Compound  System  Functional  Remark  Result
clean W(110)  surface W atom (bonded to 10 W, and to C of the adsorbate; 0.1 Å above the adsorbate-free surface's top heavy atom; one of 2 alike) beside intact adsorbed hexafluorobutadiene, coverage 0.88 per nm²  r2SCAN+rVV10  at best metastable, as a reacted form is lower  shortest bond length W-W 2.69 Å; longest bond length W-W 3.18 Å; bond length W-C (to the adsorbate) 2.19 Å
CH2CHC adsorbed on Al-terminated Ni2Al3(10-11)  -  rev-vdW-DF2  this method missed its lab check  formation energy (against CH4(g) and H2(g)) 2.66 eV
a-InGaZnO (In:Ga:Zn = 2:1:3)  O atom (bonded to 2 In, 1 Ga and 1 Zn; 3.05 Å from the defect) at an O vacancy (charge +2; the missing O was bonded to 2 In and 1 Zn; nearest metals Zn at 2.4 Å, Zn at 2.6 Å, In at 2.7 Å, In at 3.0 Å and In at 3.1 Å)  r2SCAN  such values missed their lab check; a learned potential made the glass  quadrupole coupling C_Q of ¹⁷O 2.51 MHz; field-gradient asymmetry η 0.81
Si adatom on Ni/Si-terminated δ-Ni2Si(101)  ideal cut, lowest-energy termination  r2SCAN + transition-state theory with r2SCAN vibrations  this method missed its lab check on pure metals' adatoms; a lower path may exist  log10 of the defect's own diffusion coefficient in cm²/s at 300 °C (across [010]) -13.1; log10 of the surface mass-transport diffusivity δD in cm³/s at 100 °C (across [010], stoichiometric crystal) -31.9; log10 of the surface mass-transport diffusivity δD in cm³/s at 300 °C (across [010], stoichiometric crystal) -23.9; log10 of the surface mass-transport diffusivity δD in cm³/s at 400 °C (across [010], stoichiometric crystal) -21.7